| Crystal | Space group | Case | Functional | Remark | Result |
|---|---|---|---|---|---|
| Si | - | Cᵢ-Sb_{Si} pair, charge 0, spin 1/2, about Cs symmetry, nucleus: Sb with 4 Si at 2.57 to 2.67 Å, part of the defect, 3.29 Å from the atom with the most spin | DD-PBE0 on HSE06 geometries | - | C_Q(¹²¹Sb) -89.4 MHz; Voronoi atomic spin population ρ 0.039 electrons |
| beta-Si3N4 | P63/m | Sb on N's site, charge -3, spin 1/2, on the N site with 3 Si at a mean 1.74 Å, about C1 symmetry, nucleus: Sb with 3 Si at 2.39 to 2.69 Å, part of the defect and with the most spin | HSE | this charge is never the stable one | C_Q(¹²¹Sb) 362 MHz; EFG asymmetry (V_xx − V_yy)/V_zz 0.59; Voronoi atomic spin population ρ 0.252 electrons; s contribution to the site's PAW-sphere spin magnetisation 0.001 electrons; N_p↑ − N_p↓ in the atom's PAW sphere 0.198 electrons; d-orbital spin population in the atom's PAW sphere -0.001 electrons |